HSE06 predicts that MnNi5 [P-62m] has a net moment of 1.29 μB per atom.

TASK gives the (010) surface of GdF3 [Pnma] (10.4 Å film) a net moment of 1.75 μB per atom.

optPBE-vdW predicts that Mn2Ge [Fmmm] has a net moment of 1.74 μB per atom.

PBEsol predicts that a slab cut parallel to the (100) plane of Co2Ga2Sr (approximately 10 Å thick, with Cd on the outermost Ga sites) has a net moment of 0.13 μB per atom.

PBEsol gives the AsCeORu (101) surface [P4/nmm] (t_film = 10.8 Å) a net moment of 0.13 μB per atom.

PBEsol gives Ir2Mn2Ni5 [C2/m] a net moment of 0.62 μB per atom.

HSE06 gives the (001) surface of Co5Pd2 [C2/m] (15.1 Å film) (remark: doubtful: the cells may be in different spin or electronic states, so their differences needn't come from the stated change) a net moment of 1.53 μB per atom.

HSE12 predicts that Fe2Pt2PdNi [Cm] has a net moment of 1.53 μB per atom.

optB88-vdW gives a slab cut parallel to the (11-20) plane of Co2Ni7 (t_film ≈ 8 Å, surface ∥ parent {211}_cubic, outermost Ni → Cu) a net moment of 0.73 μB per atom.

r2SCAN+rVV10 predicts that Co4Ir3 [R-3m] has a net moment of 1.23 μB per atom.

HSE06 predicts that MnCo3B2 [Fmm2] has a net moment of 1.23 μB per atom.

HSE06 predicts that the (001) surface of Co3Si [Cmcm] (3.6 Å film) has a net moment of 1.26 μB per atom.

PBEsol gives a (010)-oriented surface of ferrous fluoride (FeF2) [Pbcn] (t_film = 11.5 Å) (remark: not the ground state) a net moment of 1.33 μB per atom.

r²SCAN predicts that the (11-20) surface of YMnC2 [P63/mmc] (8.4 Å film) has a net moment of 0.56 μB per atom.

PBEsol predicts that BiO3V [Pnma] has a net moment of 0.40 μB per atom.

HSE06 predicts that the (11-20) surface of RuCoNi2 [P-6m2] (5.1 Å film) (remark: doubtful: the run may have ended in a false, metastable or unconverged electronic or spin state) has a net moment of 1.38 μB per atom.

PBEsol gives a (100) film of Rb2NaMnF6 (about 12 Å thick) a net moment of 0.40 μB per atom.

HSE06 gives a (100) film of Zr2Co2Sn (about 11 Å thick (on the ordered crystal's own axes), with Mn for the outermost Co) a net moment of 0.67 μB per atom.

r²SCAN gives the CuFe2Rh3 (10-10) surface [P-3m1] (t_film = 7.2 Å) a net moment of 1.64 μB per atom.

HSE12s gives the Al5CoIr4 (110) surface [P4/mmm] (t_film = 6.3 Å) a net moment of 0.11 μB per atom.

PBEsol predicts that the Co3Cu (110) surface [P4/mmm] (t_film = 8.7 Å) has a net moment of 1.27 μB per atom.

BEEF-vdW gives a slab cut parallel to the (001) plane of manganese(IV) oxide (MnO2) (around 10 Å in thickness) (remark: not the ground state) a net moment of 1.00 μB per atom.

BEEF-vdW predicts that the Cu2GaMn (110) surface [Fm-3m] (t_film = 6.2 Å) has a net moment of 0.96 μB per atom.

PBEsol gives AgDyPb [P6_3mc] a net moment of 1.59 μB per atom.

r²SCAN gives the Ni7Pt5 (001) surface [C2/m] (t_film = 11.0 Å) a net moment of 0.69 μB per atom.

HSE06 predicts that CrNi5 [P4/mmm] (remark: doubtful) has a net moment of 1.06 μB per atom.

rev-vdW-DF2+U predicts that a two-dimensional crystal of MnPtSe4 [C2/m] (1 monolayer) (remark: not the ground state) has a net moment of 0.50 μB per atom.

r²SCAN predicts that the Ni2Pt (001) surface [I4_1/amd] (t_film = 11.0 Å) has a net moment of 0.70 μB per atom.

LDA predicts that the Al2Ir3Mn (10-10) surface [P-3m1] (t_film = 14.7 Å) has a net moment of 0.62 μB per atom.

HSE12 gives the (100) surface of YMn2Si2 [I4/mmm] (7.7 Å film) a net moment of 1.43 μB per atom.

r²SCAN gives the Co3NiRh2 (11-20) surface [P3m1] (t_film = 5.1 Å) a net moment of 1.48 μB per atom.

HSE06 gives Co2IrPdSi2 [P4mm] a net moment of 0.50 μB per atom.